First-principles data

PBE run on HfNb3N4 (Imm2), +3% biaxial strain in (100), no Poisson relaxation finished: density of states within about 0.2 eV of the Fermi energy = 0.373 states/eV per atom, ΔE vs. the undeformed cell = 41.67 meV/atom, mean in-plane normal stress in the tension-positive convention = 18.82 GPa
SCAN run on L12 Pt3Fe (Pm-3m) (remark: not the ground state) finished: density of states within about 0.2 eV of the Fermi energy = 0.808 states/eV per atom, avg. Fermi velocity vF = 4.039 10⁵ m/s, spin polarization ratio near the Fermi energy = -14.45 %, maximum site-projected spin moment = 3.591 μB; vs measured: ordered moment 3.3 μB (Cu3Au type, for Fe, atomically ordered, neutron diffraction)
PBE run on Ag2CuAl (Pmm2) finished: density of states within about 0.2 eV of the Fermi energy = 0.325 states/eV per atom
optB88-vdW run on MoHfP2 (P-3m1), uniaxial [11-20] strain of +3.6%, laterally clamped finished: density of states within about 0.2 eV of the Fermi energy = 0.480 states/eV per atom, ΔE vs. the undeformed cell = 14.99 meV/atom, σ (uniaxial, tension positive) = 7.776 GPa
WC run on CoPdSi2 (P21), on the lattice of CoNiSi2 finished: density of states within about 0.2 eV of the Fermi energy = 0.370 states/eV per atom
PBEsol run on Ag6GaSn (Pmm2) finished: density of states within about 0.2 eV of the Fermi energy = 0.268 states/eV per atom
RPBE run on CrCoB2 (Pmn21) finished: density of states within about 0.2 eV of the Fermi energy = 0.852 states/eV per atom
LDA run on VWO5 (I4mm) finished: density of states within about 0.2 eV of the Fermi energy = 0.313 states/eV per atom